Computed values

| Crystal | Case | Functional | Remark | Core-level C 1s binding energy (from the vacuum level of the adsorbate-free surface, calibrated to one measured line) [eV] |
|---|---|---|---|---|
| bare Si(100) slab with p(2×2) dimer buckling | C atom (in C2H6N; bonded to 3 H and N; 2.1 Å above the adsorbate-free surface's top heavy atom) of reacted Sn(NMe2)4 (split into C6H18N3Sn (on Si) and C2H6N (on Si)), coverage = 0.85/nm2 | HSE06 ΔSCF on r2SCAN+rVV10 geometries | its lab check passed, but had no case like this; other products may be lower | 291.01 |